Relaxed structures from a DFT study of a Si vacancy near the interface of pseudomorphic Ge on Si(001)

They can include metastable forms and reference structures, such as a clean host or a free molecule. Learned potentials proposed many of the starting structures, and made any amorphous part.

A periodic cell (Ge240Si239), relaxed in HSE06:
479
Lattice="12.174 12.174 0 -12.174 12.174 0 0 0 33.8162" pbc="T T T"
Ge -0.606 1.825 0.688
Ge 3.044 3.042 0.684
Ge -1.819 5.473 0.69
Ge 1.827 6.689 0.685
Ge -6.703 7.917 0.689
Ge 5.473 7.899 0.665
Ge -3.045 9.133 0.694
Ge 9.129 9.133 0.684
Ge 0.61 10.347 0.696
Ge -7.918 11.566 0.686
Ge 4.265 11.562 0.685
Ge -4.266 12.787 0.685
Ge 7.917 12.783 0.686
Ge -0.612 14.002 0.696
Ge 3.044 15.216 0.693
Ge -5.474 16.45 0.665
Ge 6.701 16.432 0.689
Ge -1.828 17.66 0.685
Ge 1.817 18.876 0.69
Ge 0.604 22.524 0.688
Ge 6.086 6.088 2.149
Ge 4.867 9.727 2.142
Ge -4.869 14.622 2.142
Ge -0.001 0.001 2.157
Ge -1.214 3.649 2.159
Ge 2.435 4.865 2.155
Ge -6.088 6.087 2.152
Ge -2.434 7.302 2.155
Ge 1.218 8.516 2.155
Ge -7.307 9.742 2.157
Ge -3.655 10.962 2.156
Ge 8.521 10.956 2.155
Ge -0.001 12.174 2.161
Ge -8.523 13.393 2.155
Ge 3.654 13.387 2.157
Ge 7.306 14.606 2.157
Ge -1.22 15.833 2.155
Ge 2.433 17.047 2.155
Ge -2.437 19.483 2.155
Ge 1.213 20.7 2.159
Ge -3.043 3.042 3.62
Ge 0.61 4.259 3.621
Ge 4.262 5.478 3.615
Ge -4.263 6.696 3.617
Ge -0.609 7.911 3.619
Ge -9.132 9.132 3.62
Ge 3.045 9.128 3.616
Ge 6.691 10.341 3.611
Ge -5.48 10.351 3.619
Ge -1.829 11.566 3.621
Ge 10.346 11.566 3.619
Ge -10.348 12.783 3.619
Ge 1.827 12.782 3.621
Ge -6.693 14.007 3.611
Ge 5.479 13.998 3.619
Ge -3.046 15.221 3.616
Ge 0.607 16.438 3.619
Ge 4.261 17.653 3.617
Ge -4.263 18.871 3.615
Ge -0.612 20.09 3.621
Ge 1.218 2.434 5.086
Ge -3.655 4.869 5.083
Ge -0.001 6.086 5.084
Ge 3.652 7.303 5.082
Ge -4.87 8.523 5.082
Ge 7.302 8.521 5.082
Ge -1.218 9.738 5.083
Ge -9.739 10.958 5.085
Ge 2.435 10.954 5.082
Ge -6.086 12.181 5.079
Ge 6.084 12.168 5.079
Ge -2.436 13.395 5.082
Ge 9.737 13.39 5.085
Ge 1.217 14.61 5.083
Ge -7.304 15.827 5.082
Ge 4.868 15.826 5.082
Ge -3.654 17.046 5.082
Ge -0.001 18.263 5.084
Ge 3.653 19.48 5.083
Ge -1.219 21.915 5.086
Ge -0.61 1.826 6.549
Ge 3.044 3.044 6.548
Ge -1.828 5.478 6.548
Ge 1.826 6.696 6.548
Ge -6.695 7.915 6.549
Ge 5.477 7.913 6.547
Ge -3.044 9.131 6.548
Ge 9.128 9.13 6.548
Ge 0.608 10.347 6.548
Ge -7.911 11.569 6.547
Ge 4.26 11.564 6.548
Ge -4.261 12.785 6.548
Ge 7.909 12.779 6.546
Ge -0.61 14.002 6.548
Ge 3.043 15.218 6.549
Ge -5.479 16.436 6.547
Ge 6.693 16.434 6.549
Ge -1.827 17.653 6.548
Ge 1.827 18.871 6.548
Ge 0.609 22.523 6.549
Ge -0.001 0.001 8.013
Ge -1.22 3.652 8.013
Ge 2.434 4.87 8.014
Ge -6.088 6.087 8.013
Ge 6.086 6.087 8.012
Ge -2.436 7.304 8.013
Ge 1.217 8.521 8.014
Ge -7.302 9.744 8.013
Ge 4.868 9.738 8.013
Ge -3.652 10.958 8.013
Ge 8.519 10.956 8.014
Ge -0.001 12.174 8.013
Ge -8.52 13.393 8.014
Ge 3.651 13.391 8.013
Ge -4.87 14.611 8.013
Ge 7.3 14.605 8.013
Ge -1.218 15.827 8.014
Ge 2.435 17.045 8.013
Ge -2.436 19.479 8.013
Ge 1.219 20.697 8.013
Ge 0.607 4.26 9.477
Ge 4.261 5.478 9.479
Ge -4.262 6.696 9.479
Ge -0.611 7.912 9.478
Ge -9.129 9.133 9.477
Ge 3.043 9.129 9.479
Ge 6.693 10.347 9.48
Ge -5.477 10.352 9.481
Ge -1.827 11.567 9.48
Ge 10.346 11.566 9.477
Ge -10.348 12.783 9.477
Ge 1.826 12.782 9.48
Ge -6.695 14.002 9.479
Ge 5.475 13.997 9.482
Ge -3.045 15.22 9.479
Ge 9.127 15.216 9.477
Ge 0.609 16.436 9.478
Ge 4.261 17.653 9.479
Ge -4.263 18.87 9.479
Ge -0.609 20.089 9.476
Ge 1.216 2.434 10.942
Ge -3.654 4.869 10.943
Ge -0.001 6.086 10.942
Ge 3.653 7.303 10.945
Ge -4.87 8.523 10.944
Ge 7.303 8.521 10.945
Ge -1.22 9.739 10.944
Ge -9.738 10.958 10.942
Ge 2.435 10.955 10.944
Ge -6.085 12.18 10.948
Ge 6.083 12.169 10.948
Ge -2.436 13.394 10.944
Ge 9.737 13.39 10.942
Ge 1.218 14.61 10.944
Ge -7.304 15.827 10.945
Ge 4.868 15.826 10.944
Ge -3.655 17.046 10.944
Ge 0 18.263 10.942
Ge 3.653 19.48 10.943
Ge -1.218 21.914 10.942
Ge -0.61 1.825 12.406
Ge 3.042 3.042 12.407
Ge -1.827 5.477 12.407
Ge 1.826 6.692 12.406
Ge -6.696 7.914 12.409
Ge 5.478 7.912 12.413
Ge -3.046 9.132 12.411
Ge 9.13 9.133 12.407
Ge 0.608 10.345 12.407
Ge -7.913 11.568 12.408
Ge 4.259 11.556 12.416
Ge -4.26 12.793 12.416
Ge 7.912 12.781 12.408
Ge -0.61 14.004 12.407
Ge 3.044 15.217 12.411
Ge -5.48 16.437 12.413
Ge 6.694 16.435 12.409
Ge -1.828 17.657 12.406
Ge 1.826 18.872 12.407
Ge 0.608 22.524 12.406
Ge -0.001 0 13.872
Ge -1.217 3.65 13.871
Ge 2.433 4.866 13.872
Ge -6.088 6.088 13.873
Ge 6.086 6.087 13.881
Ge -2.435 7.303 13.872
Ge 1.218 8.517 13.87
Ge -7.307 9.741 13.872
Ge 4.866 9.729 13.886
Ge -3.656 10.96 13.874
Ge 8.521 10.956 13.874
Ge -0.001 12.174 13.867
Ge -8.523 13.393 13.874
Ge 3.655 13.389 13.874
Ge -4.868 14.62 13.886
Ge 7.305 14.608 13.872
Ge -1.22 15.832 13.87
Ge 2.434 17.046 13.872
Ge -2.435 19.483 13.872
Ge 1.216 20.699 13.871
Ge -3.041 3.039 15.335
Ge 0.609 4.254 15.336
Ge 4.257 5.472 15.339
Ge -4.26 6.692 15.336
Ge -0.605 7.906 15.333
Ge -9.134 9.136 15.335
Ge 3.037 9.109 15.349
Ge 6.698 10.346 15.341
Ge -5.484 10.352 15.338
Ge -1.826 11.569 15.33
Ge 10.348 11.565 15.336
Ge -10.35 12.784 15.336
Ge 1.825 12.78 15.33
Ge -6.7 14.003 15.341
Ge 5.482 13.997 15.338
Ge -3.038 15.239 15.349
Ge 0.604 16.443 15.333
Ge 4.258 17.657 15.336
Ge -4.258 18.877 15.339
Ge -0.611 20.094 15.336
Ge 1.217 2.432 16.809
Ge -3.648 4.863 16.803
Ge -0.001 6.077 16.805
Ge 3.635 7.276 16.826
Ge -4.871 8.523 16.798
Ge 7.307 8.522 16.814
Ge -1.211 9.738 16.789
Ge -9.746 10.959 16.806
Ge 2.435 10.952 16.796
Ge -6.098 12.176 16.81
Ge 6.097 12.173 16.81
Ge -2.437 13.397 16.796
Ge 9.744 13.39 16.806
Ge 1.21 14.611 16.789
Ge -7.308 15.826 16.814
Ge 4.869 15.826 16.798
Ge -3.637 17.072 16.826
Ge 0 18.272 16.805
Ge 3.646 19.485 16.803
Ge -1.219 21.917 16.809
Si -0.606 1.818 18.22
Si -1.821 5.464 18.215
Si 1.808 6.65 18.246
Si -6.7 7.918 18.204
Si 5.472 7.906 18.208
Si -3.034 9.124 18.192
Si 9.134 9.139 18.225
Si 0.61 10.341 18.203
Si -7.928 11.57 18.221
Si 4.259 11.564 18.201
Si -4.261 12.784 18.201
Si 7.926 12.779 18.221
Si -0.612 14.008 18.202
Si -9.136 15.209 18.225
Si 3.033 15.224 18.192
Si -5.474 16.443 18.208
Si 6.698 16.431 18.204
Si -1.81 17.698 18.246
Si 1.819 18.885 18.214
Si 0.604 22.53 18.22
Si -6.088 6.088 19.547
Si -2.432 7.298 19.55
Si -3.638 10.952 19.539
Si -0.001 12.174 19.548
Si 3.636 13.397 19.539
Si 2.43 17.051 19.55
Si -0.001 0 19.587
Si -1.219 3.635 19.581
Si 2.398 4.81 19.628
Si 6.086 6.087 19.567
Si 1.214 8.509 19.558
Si -7.305 9.744 19.564
Si 4.866 9.736 19.554
Si 8.54 10.959 19.59
Si -8.542 13.39 19.59
Si -4.867 14.613 19.554
Si 7.303 14.605 19.564
Si -1.216 15.84 19.558
Si -2.4 19.539 19.628
Si 1.218 20.714 19.581
Si 4.255 5.465 20.924
Si -4.262 6.696 20.901
Si -0.607 7.891 20.914
Si -9.127 9.13 20.932
Si 3.04 9.125 20.913
Si -5.457 10.34 20.895
Si 6.689 10.351 20.912
Si -1.82 11.558 20.907
Si 1.819 12.79 20.907
Si -6.691 13.998 20.912
Si 5.455 14.009 20.894
Si -3.042 15.223 20.913
Si 9.125 15.219 20.932
Si 0.606 16.458 20.914
Si 4.26 17.653 20.901
Si -4.257 18.884 20.924
Si 0.567 4.15 21.028
Si 10.362 11.58 20.972
Si -10.364 12.769 20.972
Si -0.569 20.199 21.027
Si -6.029 12.172 22.241
Si 6.027 12.177 22.241
Si -3.665 4.875 22.264
Si -0.004 6.059 22.28
Si 3.658 7.302 22.271
Si -4.862 8.517 22.26
Si 7.331 8.544 22.276
Si -1.218 9.725 22.263
Si -9.695 10.959 22.312
Si 2.415 10.954 22.26
Si -2.417 13.394 22.26
Si 9.693 13.39 22.312
Si 1.216 14.624 22.263
Si -7.333 15.804 22.276
Si 4.86 15.832 22.26
Si -3.66 17.047 22.271
Si 0.002 18.289 22.28
Si 3.664 19.474 22.263
Si 1.088 2.269 22.472
Si -1.09 22.079 22.471
Si -1.839 5.458 23.619
Si 1.83 6.68 23.624
Si -6.684 7.908 23.617
Si 5.493 7.922 23.621
Si -3.038 9.117 23.62
Si 9.162 9.183 23.639
Si 0.6 10.34 23.621
Si -7.829 11.555 23.592
Si 4.229 11.568 23.617
Si -4.231 12.781 23.617
Si 7.827 12.794 23.591
Si -0.602 14.009 23.621
Si -9.163 15.166 23.64
Si 3.037 15.232 23.62
Si -5.495 16.427 23.621
Si 6.682 16.441 23.617
Si -1.831 17.669 23.624
Si 1.838 18.891 23.619
Si -0.814 1.567 23.94
Si 0.811 22.78 23.939
Si -1.274 3.625 24.995
Si 2.423 4.842 24.974
Si -6.088 6.088 24.977
Si 6.086 6.088 24.974
Si -2.434 7.288 24.98
Si 1.221 8.512 24.973
Si -7.279 9.729 24.975
Si 4.872 9.75 24.968
Si -3.638 10.949 24.974
Si 8.505 11.017 24.953
Si -0.001 12.174 24.972
Si -8.506 13.332 24.954
Si 3.636 13.4 24.973
Si -4.874 14.599 24.968
Si 7.277 14.62 24.975
Si -1.222 15.837 24.973
Si 2.432 17.06 24.98
Si -2.425 19.507 24.974
Si 1.272 20.724 24.995
Si 10.429 11.882 26.007
Si -10.43 12.468 26.009
Si 0.589 4.202 26.308
Si 4.253 5.469 26.321
Si -4.269 6.713 26.334
Si -0.601 7.888 26.328
Si 3.047 9.133 26.326
Si -5.462 10.348 26.331
Si 6.697 10.37 26.327
Si -1.818 11.557 26.332
Si 1.816 12.792 26.332
Si -6.698 13.979 26.327
Si 5.461 14.001 26.331
Si -3.048 15.216 26.326
Si 0.599 16.461 26.328
Si 4.268 17.636 26.334
Si -4.255 18.88 26.321
Si -0.591 20.147 26.308
Si -3.104 3.102 26.357
Si -9.072 9.073 26.357
Si 1.165 2.233 27.478
Si -1.166 22.117 27.477
Si -9.714 10.922 27.637
Si 9.713 13.428 27.637
Si -3.684 4.91 27.712
Si 0.005 6.047 27.674
Si 3.656 7.302 27.675
Si -4.866 8.53 27.694
Si 7.317 8.542 27.665
Si -1.21 9.723 27.683
Si 2.429 10.96 27.682
Si -6.072 12.17 27.684
Si 6.07 12.179 27.684
Si -2.431 13.39 27.682
Si 1.209 14.626 27.683
Si -7.318 15.807 27.666
Si 4.864 15.819 27.694
Si -3.657 17.047 27.675
Si -0.006 18.302 27.674
Si 3.682 19.44 27.712
Si 9.188 9.231 28.919
Si -9.19 15.118 28.919
Si -0.61 1.805 28.976
Si -1.826 5.477 29.04
Si 1.826 6.678 29.025
Si 5.488 7.92 29.026
Si -3.036 9.127 29.045
Si 0.609 10.341 29.04
Si -7.908 11.563 29.015
Si 4.25 11.567 29.042
Si -4.252 12.782 29.042
Si 7.906 12.786 29.015
Si -0.611 14.008 29.04
Si 3.034 15.222 29.045
Si -5.489 16.429 29.026
Si -1.828 17.671 29.025
Si 1.825 18.872 29.04
Si 0.609 22.544 28.976
Si -6.681 7.905 29.058
Si 6.679 16.444 29.058
Si 2.416 4.803 30.32
Si -2.417 19.547 30.32
Si -0.001 0.001 30.361
Si -1.203 3.634 30.361
Si -6.088 6.088 30.421
Si 6.086 6.088 30.376
Si -2.429 7.302 30.401
Si 1.219 8.508 30.389
Si -7.312 9.739 30.386
Si 4.869 9.738 30.389
Si -3.649 10.955 30.398
Si 8.531 10.969 30.365
Si -0.001 12.175 30.393
Si -8.532 13.38 30.365
Si 3.647 13.394 30.398
Si -4.871 14.611 30.389
Si 7.31 14.609 30.386
Si -1.221 15.841 30.389
Si 2.428 17.047 30.401
Si 1.202 20.716 30.361
Si -3.029 3.035 31.734
Si 0.61 4.25 31.729
Si 4.244 5.444 31.701
Si 3.043 9.122 31.746
Si -5.483 10.347 31.747
Si 6.704 10.351 31.732
Si 10.354 11.569 31.732
Si -10.355 12.781 31.732
Si -6.705 13.998 31.732
Si 5.482 14.001 31.746
Si -3.045 15.227 31.745
Si -4.245 18.905 31.701
Si -0.612 20.1 31.729
Si 3.028 21.314 31.734
Si -4.253 6.692 31.763
Si -0.605 7.912 31.755
Si -1.825 11.568 31.755
Si 1.823 12.781 31.755
Si 0.603 16.437 31.755
Si 4.251 17.657 31.763
Si 1.218 2.431 33.092
Si -3.64 4.859 33.099
Si 0.005 6.077 33.093
Si 3.643 7.276 33.073
Si -4.872 8.523 33.105
Si 7.306 8.526 33.087
Si -1.216 9.741 33.107
Si 2.435 10.95 33.102
Si -9.747 10.961 33.095
Si -6.094 12.175 33.094
Si 6.093 12.174 33.094
Si -2.436 13.399 33.102
Si 9.745 13.388 33.095
Si 1.214 14.608 33.107
Si -7.307 15.823 33.087
Si 4.87 15.826 33.104
Si -3.645 17.073 33.073
Si -0.006 18.272 33.093
Si 3.638 19.49 33.099
Si -1.22 21.918 33.092
